Compound & Space group & Case & Functional & Surface energy γ [J/m^2] \\
\hline
cubic CuCdP(311) surface & No. 216 & - & r²SCAN & 0.26 \\
cubic Ca₃InN(100) surface & No. 221 & - & r²SCAN & 0.68 \\
hexagonal CaRh₃B₂(303̄1) surface & No. 191 & - & r²SCAN & 1.97 \\
L11 PdAg(0001) surface & No. 166 & - & r²SCAN & 1.28 \\
cubic Cs₄KHg₃F₁₂(310) surface & No. 229 & - & r²SCAN & 0.34 \\
cubic Ta₆AlSb(312) surface & No. 200 & - & GGA-PBEsol & 2.30 \\
Ni4GeB & P21/m & (101) surface, no spin & r²SCAN & 1.80 \\
tetragonal GdNi₂P₂(001) surface & No. 139 & - & r²SCAN & 1.44 \\